First-principles data

RhIrO4 [No. 65], biaxial ε_∥ = +1%, (100) plane | PET-MAD-S 1.6 (machine-learned potential) | mean atomic volume: 10.7 Å³/atom
body-centered cubic Ta | r²SCAN | density of states within about 0.2 eV of the Fermi energy: 1.275 states/eV per atom | average Fermi velocity: 6.073 10⁵ m/s
Fe4Co3Ni [No. 65], biaxial ε_∥ = -1%, (001) plane | LDA | mean atomic volume: 10.5 Å³/atom
Pd3Ta [I4/mmm], on the lattice of Pd3Cu | MACE-MPA-0 (machine-learned potential) | lowest q = 0 optical phonon frequency ν_opt (minus sign if imaginary): 129.2 cm-1